Simulation summary

## tetragonal BaSr3Mn2Ti2O12 (space group P-4m2)
DFT-r2SCAN results
net moment: 0.00 μB/atom

## monoclinic Ga3Sb17 (space group Cm)
r²SCAN+rVV10 results
net moment: 0.00 μB/atom

## Tl2ZnGeTe4 (space group I-42m)
r²SCAN+rVV10 results
net moment: 0.00 μB/atom

## rhombohedral PbZn(BO3)2 (space group R-3)
r²SCAN+rVV10 results
net moment: 0.00 μB/atom

## clinopyroxene CaZnGe2O6
DFT-r2SCAN results
net moment: 0.00 μB/atom

## rhombohedral GeSb2Se4 (space group R3m)
r²SCAN+D4 results
net moment: 0.00 μB/atom

## tetragonal Zr2MoCN (space group P4/nmm)
DFT-r2SCAN results
net moment: 0.00 μB/atom

## Pd8AlGe2 (space group Immm)
DFT-r2SCAN results
net moment: 0.00 μB/atom